Mg$_{2}$HgCdS$_{4}$ (I-42m) / DFT (r2SCAN) / calculated bandgap 2.03 eV
YCo$_{3}$Ni$_{2}$ (P6/mmm), (11-21) surface plane / DFT (r2SCAN) / surface formation energy 2.02 J/m^2
double perovskite Sr₂MgUO₆ / HSE06 with spin-orbit coupling where it matters, at 300 K / HSE06 electron DOS mass 40.14 m0
YAlC (Cmcm) / DFT (r2SCAN) / net spin moment 0.00 μB/atom
BiIn$_{2}$Te$_{3}$ (Immm), Ar interstitial (Ar$_\text{i}$) / r²SCAN+rVV10 (remark: with one In atom pushed out of its site, sensitive to the k-mesh, with the framework broken) / E$_{bind}$ (single Ar interstitial) -2.07 eV
Mg$_{2}$AuInTe$_{4}$ (I-42m), (102) surface plane / the study of adsorption in HSE06 (starting from r²SCAN+rVV10's structures) / oxygen adsorption energy calculated with the HSE06 hybrid functional 0.85 eV / sulfur adsorption energy calculated with the HSE06 hybrid functional 0.20 eV / difference in adsorption energies (O minus S) at the HSE06 level 0.654 eV
Al$_{2}$SnO$_{5}$ (Cmcm) / an optimally tuned hybrid (PBE-based, with a spin-orbit correction) / calculated energy difference ΔE$_{g}$ between the smallest direct and fundamental band gaps using the optimally tuned (OT) hybrid 0.15 eV
K$_{3}$Mn$_{2}$O$_{8}$ (R-3m) / r²SCAN+U (remark: the magnetic order is undecided) / maximum atomic magnetic moment μ$_{max}$ 0.49 μ_B / volume magnetization μ$_{0M}$ 0.06 T / unsigned degree of spin polarisation at E$_{F}$ 100 % / E(lowest non-FM order) − E(FM) 1 meV per magnetic atom
NdTeSe$_{2}$ (Cmcm), (010) surface plane / r²SCAN+rVV10 / vacuum work function 5.07 eV
Bi2Sn2Se5 (P-3m1) / HSE06+D3 / net spin moment 0.00 μB/atom
Sn$_{5}$Te$_{7}$ (C2/m) / DFT (PBEsol) / net spin moment 0.00 μB/atom
Ga$_{2}$AlN$_{3}$ (Imm2) / DFT (r2SCAN) / net spin moment 0.00 μB/atom
chalcopyrite CuGaTe$_{2}$ / a search for surface states (r²SCAN) (remark: may differ on a face or cut of like energy) / calculated in-gap extent of unoccupied surface states below the bulk CBM 0.00 eV / calculated in-gap extent of occupied surface states above the bulk VBM 0.00 eV / calculated energy range of the band gap covered by surface states 0.00 eV
Pt$_{2}$CuAl (P4/mmm), (221) surface plane / DFT (r2SCAN) / vacuum work function 4.73 eV
Y3BiO7 (Cmcm) / r²SCANh / cell volume per atom 13.7 Å³/atom
Cu$_{6}$TiMoSe$_{8}$ (P-42m) / r²SCANh / cell volume per atom 22.0 Å³/atom